Simulation summary

With HSEsol, we obtain for BaSrPtBr (P2_1/m, monoclinic) an electronic density of states near the Fermi level (within about 0.2 eV) of 0.306 states/eV per atom, a VRH shear modulus G of 14.17 GPa, a Young's modulus E in the Hill approximation of 37.18 GPa, a Voigt-Reuss-Hill Poisson ratio ν_VRH of 0.312, a longitudinal sound velocity v_l (polycrystalline) of 2.808 km s⁻¹ and a polycrystalline shear wave velocity of 1.468 km s⁻¹.
Calculations on CoPt3Al4 (R3, rhombohedral) with PBEsol yield an electronic density of states near the Fermi level (within about 0.4 eV) of 0.537 states/eV per atom, a VRH shear modulus G of 70.77 GPa, a Young's modulus E in the Hill approximation of 189.3 GPa, a maximum phonon frequency at Γ (simulation cell) of 372.5 cm⁻¹, a mixing energy relative to PtAl and CoAl in the P213 structure of 25.68 meV/atom and a Voigt-Reuss-Hill Poisson ratio ν_VRH of 0.337.
With HSE06, we obtain for LaAu5F8 (I-4m2, tetragonal) a mass density of 7.529 g/cm^3, a ⟨d_NN⟩ of 2.073 Å, a unit-cell edge length a of 9.148 Å, a unit-cell edge length c of 6.725 Å and an average Au-site bond length (4 nearest neighbors) of 2.506 Å.
With PBEsol, we obtain for Ta3Rh5 (Cmmm, orthorhombic) a B_0 of 264 GPa.
With r2SCAN, we obtain for ScSnIO6 (P312, trigonal) (remark: doubtful) a conduction-band effective mass of 0.93 m₀.
With PET-OMat-S (machine-learned potential), we obtain for Hf2N2Se (Immm, orthorhombic) a θ_D from elastic constants of 305.1 K.
Calculations on FrInTe2 (P6_3/mmc, hexagonal) with HSE06 yield a mass density of 6.401 g/cm^3, a ⟨d_NN⟩ of 3.235 Å, a unit-cell edge length a of 4.444 Å, a unit-cell edge length c of 18.00 Å and an average In-site bond length (6 nearest neighbors) of 3.022 Å.
With RS-DDH, we obtain for PbCdSSe (P6_3mc, hexagonal) (at 1 GPa) a calculated band gap of 1.69 eV.
Calculations on Mg2GeZnO4 (Pmm2, orthorhombic) (on the lattice of Mg2SnZnO4) with r2SCAN (remark: without LO-TO splitting) yield a highest phonon wavenumber at q = 0 (without LO–TO splitting) of 574 cm⁻¹.
Calculations on NaAgAlF6 (C2, monoclinic) with optB88-vdW yield an electronic density of states near the Fermi level (within about 0.2 eV) of 0.817 states/eV per atom.
With MACE-MPA-0 (machine-learned potential), we obtain for AlNb5 (Cmmm, orthorhombic) (at 7.5 GPa) a V/N of 17.1 Å3/atom.
Calculations on PtCu3 (Cmmm, orthorhombic) with PET-MAD-S 1.6 (machine-learned potential) yield a V/N of 12.6 Å3/atom.